Computed values

Formula  Space group  Case  Functional  Remark  Surface energy [J/m²]
NiIrSi  F4̄3m, no. 216  (110) surface plane, no spin  r2SCAN  -  2.24
CaMg7Ga16Si8As32  I-42m  (102) surface  r2SCAN  -  0.83
BaAgIn₄  Cmcm, no. 63  (110) surface plane  r2SCAN  -  0.60
NdCo₉Ga₄  I4/mcm, no. 140  (112) surface plane  r2SCAN  -  1.80
CaAl2Si2-type BaCd2As2  P-3m1  (0001) surface  r2SCAN+rVV10  -  0.66
Cs16IF15  Fm-3m  (210) surface  r2SCAN  perhaps lowered by a distortion  0.14
Ti₈C₂N₃  C2/m, no. 12  (111) surface plane  r2SCAN  -  2.26
Ti5N2  C2/c  (310) surface  PBEsol  -  2.53
Ti₇AgAl₂₄  P4/mmm, no. 123  (212) surface plane  r2SCAN  -  1.66
MgCu8  I4/mmm  (301) surface  r2SCAN  -  1.41
Y8MnSc7O24  P-1  (101) surface  r2SCAN  -  1.46
Ba₃SrCa₂W₂O₁₂  P1, no. 1  (110) surface plane  r2SCAN  -  1.16
NaHf₃N₄  Cmmm, no. 65  (021) surface plane  r2SCAN  -  1.29
Sr₁₇MgCu₁₈P₁₈  P3̄m1, no. 164  (112̄1) surface plane  r2SCAN  -  0.96
ScWSi  Pnma  (102) surface  r2SCAN  -  2.34
NaPt₃B  P6/mmm, no. 191  (101̄0) surface plane  PBEsol  -  1.63